First-principles data

Pd segregant at the N-terminated Mo(110)/TiN(111) coincidence interface, most stable solute position, Γ = 1/0.98 atoms/nm², 14:13 interface supercell, twisted by 0.8°, TiN lattice strained 0.2% and -2.7% by r²SCAN (remark: an idealized interface, with no sites tried inside the TiN) => shortest Pd-Mo distance from the solute 2.72 Å, shortest Pd-N distance from the solute 3.51 Å, Q_Bader(Pd solute) -0.89 e, Hirshfeld magnetic moment of the palladium solute 0.00 μ_B, Voronoi volume of the Pd solute 16.2 Å^3
reaction RhF6* → RhF5* + F* on Si-terminated MnP-type RhSi(011) (axes b < a < c) precovered with 10.1 F per nm², surface cell area 1.58 nm² by harmonic transition-state theory on rev-vdW-DF2 (remark: this method missed its lab check on clean surfaces' barriers; the layer has a lower arrangement that the search missed; the saddle has no imaginary mode on a rigid slab; a structure isn't fully relaxed; the surface itself rearranges; the layer rearranges into a higher form than its reference, and a lower one may exist; may include a further rebuilding of the surface; any barrier to entering the layer is left out; may be too fast, as any rise to the separated fragments isn't counted) => log10(reaction probability per collision from the gas) at 300 °C, site blocking by the layer ignored 0.0
diamond cubic silicon, Se_Si–Au_Si center, charge +1, spin 1, about C3v symmetry, nucleus: Se with 3 Si at 2.42 to 2.43 Å and 1 Au at 2.74 Å, part of the defect, 2.74 Å from the atom with the most spin by HSE (remark: the ground state is unsure) => Voronoi atomic spin population ρ 0.017 electrons, integrated s spin density inside the atomic PAW sphere -0.001 electrons, local p-channel spin population (PAW-sphere projection) -0.001 electrons, d-orbital spin population in the atom's PAW sphere 0.003 electrons
gas-phase ligand-exchange reaction GaH2(CH3) + AlH3 → GaH3 + AlH2(CH3) by PBE0-D3(BJ)//ωB97X-D3(BJ) (remark: not checked against measurements; the saddle lies below the separated products) => enthalpic barrier at 298 K from infinitely separated reactants along the singlet reaction path -52.3 kJ mol⁻¹
ZrO2, o-phase, Pbca, antipolar, epitaxially strained to the (101) plane of the polar phase at -3% biaxial strain, in its own lowest-energy orientation by r2SCAN+rVV10 (remark: not checked against measurements) => ΔE relative to the polar Pca2_1 film -28.7 meV per formula unit
α-quartz SiO2(10-10) with 7.6 vicinal silanols per nm², etch step (*O)2SiF2 + HF(g) + H2O(g) → (*O)SiF3 + *OH + H2O(g) (HF breaking the Si-O back bond, with H2O as the proton's relay; once the site has reacted with 1 HF), 1.31 nm² cell by HSE06-D3(BJ)//r2SCAN+rVV10 with a CCSD(T) cluster correction (remark: not checked against measurements; a better way to the gas may need less) => desorption energy E_des of the volatile product -0.03 eV
the reaction Ir(MeCp)(cod)* → Ir(MeCp)* + cod* on Ir(211) precovered with 7.7 CO per nm², 1.82 nm² cell, cod: 1,5-cyclooctadiene by rev-vdW-DF2 (remark: this method missed its lab check on clean surfaces' barriers; a lower path may have been missed; DFT didn't follow the whole path) => intrinsic activation energy of the surface step, from the adsorbed reactant 1.52 eV, transition-state energy relative to the gas-phase reactant 0.15 eV
bromellite (beryllium oxide), V_Be–B_Be center, defect charge of -1 by r²SCAN => Bader effective charge of an individual O atom at a distance of 1.0 Å from the defect center -1.66 e, Bader effective charge of an individual O atom at a distance of 1.7 Å from the defect center -1.69 e, ⟨q_Bader⟩ over 4 Be atoms at 2.3 Å from the defect centre 1.72 e, ⟨q_Bader⟩ over 2 O atoms at 2.3 Å from the defect centre -1.68 e, ⟨q_Bader⟩ over 2 O atoms at 2.6 Å from the defect centre -1.69 e, Bader effective charge of an individual O atom at a distance of 3.0 Å from the defect center -1.69 e
monocation [VO(H3SiO4)(H2O)4]⁺ in water solution, distorted octahedral, doublet, ligand bound by 1 O, protonated at O ×3; ligand, in any protonation state: silicate by ωB97M-V/SMD//B3LYP-D4 with no outer waters => partial charge on V from IAO population analysis 1.43 e, intrinsic atomic orbital (IAO) charge of the H3SiO4 ligand -0.49 e, mean IAO fragment charge per aquo ligand 0.15 e, net charge on the oxo O atom from IAO population analysis -0.52 e, partial charge on the most positive H atom from intrinsic atomic orbital analysis 0.447 e, spin population on V 1.11
elementary step CH3OH* → CH3O* + H* on CO-covered Ru(0001) with 9.8 preadsorbed CO per nm², surface cell area 1.02 nm² by rev-vdW-DF2 (remark: the barrier may be too high, as the path starts above the reactants' lowest state) => r(O···H) of the scissile bond in the transition structure 1.35 Å, modulus of the imaginary harmonic frequency of the transition structure on a rigid slab 1145 1/cm, net charge on the adsorbate at the saddle point (Bader partitioning) -0.15 e, ZPE difference between transition state and initial state -0.22 eV
individual Ni atom on the (110) surface of Cu by transition-state theory on r2SCAN+rVV10 (remark: this method missed its lab check on barriers) => site-to-site jump frequency per path along the second-easiest direction at 25 °C 4.6e-13 s⁻¹, site-to-site jump frequency per path along the second-easiest direction at 100 °C 4.8e-08 s⁻¹, site-to-site jump frequency per path along the second-easiest direction at 250 °C 0.025 s⁻¹, site-to-site jump frequency per path along the second-easiest direction at 400 °C 37 s⁻¹
monoclinic hafnia in P2_1/c, Nb_Hf–F_O center, charge -1, spin 1/2, on the O site with 3 Hf at a mean 2.08 Å, about C1 symmetry, nucleus: Hf with 7 O at 2.04 to 2.29 Å, 3.31 Å from the atom with the most spin by DD-PBE0 on HSE06 geometries (remark: this charge is never the stable one) => Voronoi atomic spin population ρ -0.004 electrons
amorphous phase of In-Ga-Zn-O with 1:4:1 cation stoichiometry, Zn atom (bonded to 5 O; 3.19 Å from the defect) at an O vacancy holding one H (charge +1; as H on metal; the missing O was bonded to 1 In, 2 Ga and 1 Zn; nearest metals Ga at 1.8 Å, In at 2.3 Å, Ga at 2.8 Å, Zn at 2.9 Å and Zn at 3.2 Å) by r²SCAN (remark: such values missed their lab check; a learned potential made the glass) => nuclear quadrupole coupling constant C_Q of ⁶⁷Zn -16.6 MHz, asymmetry parameter η of the electric field gradient tensor 0.27
3C-SiC in F-43m, Al on Si's site next to C on Si's site, in its lowest form at each charge by DD-r2SCAN (remark: not checked against measurements) => lowest principal elastic dipole moment at charge 0 (positive sign: defect expands the lattice) -12.4 eV, intermediate principal elastic dipole component, charge 0 (sign convention: positive = expansive) -6.9 eV, largest eigenvalue of the defect force-dipole tensor at charge 0 (positive when the defect expands the lattice) -6.7 eV
N5Ta4 in I4/m, W_i migration by r²SCAN => Bader charge of W in the lowest-energy configuration 1.44 e, m_W, lowest-energy state 0.26 μ_B, relaxation volume in the lowest-energy state 6.3 Å^3, d_min(W-N) in the lowest-energy configuration 2.17 Å
the gas-phase abstraction WH2Cp2 + F → WHCp2 + HF by transition-state theory with Eckart tunneling on PBE0-D3(BJ)//ωB97X-D3(BJ) (remark: not checked against measurements; in ωB97M-V at 300 °C it's limited by collisions, so only an upper bound; overstated, as the saddle lies below the reactants; strong spin-orbit coupling is left out) => log₁₀[k_∞(100 °C)/(cm³ molec⁻¹ s⁻¹)] -9.3, log₁₀[k_∞(200 °C)/(cm³ molec⁻¹ s⁻¹)] -9.2, log₁₀[k_∞(300 °C)/(cm³ molec⁻¹ s⁻¹)] -9.2, log₁₀[k_∞(400 °C)/(cm³ molec⁻¹ s⁻¹)] -9.2
a-HfO2/a-SiO2 interface with a nearby oxygen vacancy, 2.0 Å into the amorphous HfO2 from interface 2, total charge +1, reaction: H in the O vacancy → the vacancy + H on a nearby anion by r²SCAN (remark: one path at one site in one model; not checked against measurements) => ΔE‡ (forward) 3.25 eV, activation energy for the reverse reaction, E_a,r 0.71 eV, ΔE = E_final − E_initial 2.55 eV
hafnium diboride in P6/mmm, vacancy-assisted Li migration, substitutional on the Hf site, paired with V_Hf by r²SCAN (remark: not checked against measurements; may not be converged with the cell's size) => solute–vacancy binding enthalpy at 0 K (positive when the pair is bound) -0.59 eV
titanium aluminide in P4/mmm, L1₀, uniaxial tension along [100], other stresses relaxed by r²SCAN (remark: run without spin, though a magnetic state lies lower at the highest stress; past the first instability in r2SCAN) => length of the most stretched Ti–Ti bond at 15% tensile strain 3.029 Å, length of the most stretched Ti–Ti bond at 17.5% tensile strain 3.094 Å
interstitial N2 in an amorphous In–Ga–Zn oxide with atomic ratio In:Ga:Zn = 3:1:2, mean over sites next to voids by HSE (remark: a learned potential made the glass; not checked against measurements; a lower hop is often missed; one hop doesn't show how mobile it is) => lowest barrier for an elementary N2 migration step at charge 0 1.67 eV
elementary step RuCl4* → RuCl3* + Cl* on the Al-terminated (100) surface of RuAl at a preadsorbed Al coverage of 14.9 nm⁻², surface cell area 1.07 nm² by optB88-vdW//rev-vdW-DF2 (remark: the same calculation in rev-vdW-DF2 missed its lab check on clean surfaces' barriers; the saddle has no imaginary mode on a rigid slab; the layer is metastable; the saddle is mainly another motion than the bond's breaking) => transition-state energy relative to the gas-phase reactant -5.78 eV, TS energy shift, covered minus clean surface, gas-referenced 0.69 eV
amorphous In-Ga-Zn oxide (In:Ga:Zn = 1:3:2), O atom (bonded to 2 Ga and 2 Zn; to 1 Ga and 3 Zn without the defect; 1.65 Å from the defect) at an O vacancy with one H 3.9 Å away (charge -1; as H on metal; the missing O was bonded to 1 Ga and 3 Zn; the metals nearest to the vacant site are Ga at 1.6 Å, Zn at 1.6 Å, Ga at 2.0 Å, Ga at 3.2 Å and Ga at 3.3 Å) by LAK on r2SCAN geometries (remark: such values missed their lab check; a learned potential made the glass; it may ionize in a larger cell; metals trap two of the electrons, and in HSE06 such forms are almost never as stable as charge +1; the sign means little, as η is near 1) => C_Q(¹⁷O) 2.65 MHz
zinc oxide in P6_3mc, B4 structure, uniaxial strain ε_zz with z ⊥ (11-20), ε_xx = ε_yy = 0 by RPBE => tensile stress (true) at 1.2% extension 2.04 GPa, tensile stress (true) at 3% extension 5.03 GPa, tensile stress (true) at 6% extension 9.58 GPa, tensile stress (true) at 9% extension 13.5 GPa, tensile stress (true) at 12% extension 16.5 GPa, tensile stress (true) at 15% extension 18.6 GPa
the reaction Al(EtCp)I* → Al(EtCp)* + I* on Al-terminated NiAl(100) by RPBE//rev-vdW-DF2 (remark: this method puts whole depositions too far uphill; an adsorbate's ring lies on the surface, and has nearly left its metal) => energy of reaction with all species adsorbed separately -0.38 eV
amorphous Ga-Zn-O with Ga:Zn = 2:1, Zn atom (bonded to 4 O at 1.90 to 2.25 Å), sample 6, generated by quenching, no defect introduced by LAK on r2SCAN geometries (remark: such values missed their lab check; a learned potential made the glass) => nuclear quadrupole coupling constant C_Q of ⁶⁷Zn 47.5 MHz
ZrO2:(Si,Ti) in the polar Pca2₁ phase, on 3.12% and 3.12% of cation sites respectively, stress-free, Zr30SiTiO64 SQS supercell, one configuration by r2SCAN+rVV10 (remark: the polar phase is strongly distorted) => effective number of nearest neighbors of O 3.1, mean bond length of oxygen atoms 2.095 Å
Ga-adatom-stabilized clean GaN(000-1)-(2×2) surface, reaction Zn(C2H5)2(g) → ZnC2H5* + C2H5* (dissociative adsorption; ZnC2H5 goes to the N rest atom and C2H5 to the Ga adatom) at an adatom and the nearest rest atom (bare Ga and bare N), 1.05 nm² surface cell by r2SCAN+rVV10 => length of the newly formed Zn-N bond in the product 1.85 Å, length of the newly formed C-Ga bond in the product 1.96 Å
polar orthorhombic (Pca21) HfO2 with Ba on 6.25% of the cation sites and Nb on 12.5% of the cation sites, stress-free, one quasi-random Hf26Nb4Ba2O64 cell, uniform polarization reversal with oxygen crossing the cation planes, through Pbcm by LDA (remark: the same calculation in r2SCAN+rVV10 missed its lab check; real films switch at far lower fields) => intrinsic coercive field from the maximum slope of the switching path, forward 15.6 MV/cm, ideal coercive field from the steepest point of the switching energy profile, backward 16.4 MV/cm
solution-phase equilibrium [Cu(NO3)(H2O)5]⁺ ⇄ [Cu(NO3)(OH)(H2O)4] + H⁺ (solvent: water), ligand, in any protonation state: nitrate by PBE0-D3(BJ)/SMD//B3LYP-D4 with no outer waters and a literature proton hydration energy (remark: the same calculation in ωB97M-V/SMD missed its lab check; the method's mean absolute error on like measurements is 4.1 log units) => acid dissociation constant (pKa) at 25 °C 8.0
gas-phase protolysis Rh(EtCp)(chd) + HCl → Rh(chd)Cl + EtCpH, EtCpH: 1-ethylcyclopentadiene, chd: 1,3-cyclohexadiene by PBE0-D3(BJ)//ωB97X-D3(BJ) (remark: the same calculation in ωB97M-V missed its lab check on transition metals' reaction enthalpies) => ΔH of reaction at 298 K 86.5 kJ mol⁻¹
splitting of Ge(OH)3-SiH3 (model cluster for SiGe) at its Ge–Si bond by the HF2⁻ anion together with the NH4⁺ cation in aqueous medium, 3 additional explicit water molecules, 1 M preassociated etchant, associative pathway by B3LYP-D4/C-PCM (remark: this method missed its lab check; ωB97M-V's barriers for Ge and SiGe are far above those from measured etch rates) => ΔG at 25 °C from the lower to the upper of the two points defining the ωB97M-V barrier 176.6 kJ mol⁻¹
Al3Ru2 in I4/mmm, vacancy-assisted Pd migration, Pd_Al + V_Al start, lowest-energy pair with Pd on the Ru site, rich limits from the elemental phases or spontaneous vacancy formation, competing phases ignored by RPBE on r2SCAN geometries (remark: the same calculation in r2SCAN missed its lab check; an upper bound; diffusion in real samples may be far faster) => activation energy of diffusion with equilibrium vacancies, Ru-rich 2.52 eV, activation energy of diffusion with equilibrium vacancies, Al-rich 3.64 eV